Computed values

Formula, Symmetry, System, Method, Result
rhombohedral Ba2BiBr, R-3m, on the lattice of Ba2BiI, r2SCAN+rVV10, theoretical band gap 1.18 eV
Cu3Au-type Pt3In, -, "+1.6% uniaxial strain along [110], other dimensions held", DFT (r2SCAN), DOS within ~0.2 eV of E_F 0.736 states/eV per atom; mean magnitude of the group velocity on the Fermi surface 4.105 10⁵ m/s; strain energy 3.946 meV/atom; stress along the uniaxial loading direction (positive for tension) 4.669 GPa
trigonal Pt2Al3, P-3m1, -1.2% uniaxial strain along [0001], MEAM (force field), V/N 16.1 Å3/atom
trigonal TaFe2P2, P-3m1, -, SevenNet-l3i5 (machine-learned potential), E_form -0.66 eV atom⁻¹